Computed values

compound & method & remark & result \\
\hline
one gallium atom incorporated on the niobium sublattice of NbSi$_{2}$ at 0.7 Å below the silicon-terminated (10$\bar{1}$2) face & rev-vdW-DF2 & - & height of Ga above the clean surface's top atoms -0.30 Å; displacement of Ga from the lattice site 0.71 Å; distance from Ga to the nearest Si 2.73 Å; distance from Ga to the nearest Nb 2.87 Å; Bader charge of Ga 0.23 e; largest displacement of a host atom 1.11 Å \\
single Ga-for-Co substitution 2.1 Å under the mixed Al–Co termination of CoAl(110) & rev-vdW-DF2 & run without spin, though it may be magnetic; metastable, as a structure with a displaced host atom lies lower & height of Ga above the clean surface's top atoms -1.82 Å; displacement of Ga from the lattice site 0.32 Å; distance from Ga to the nearest Co 2.52 Å; distance from Ga to the nearest Al 2.56 Å; Bader charge of Ga -0.63 e; largest displacement of a host atom 0.39 Å \\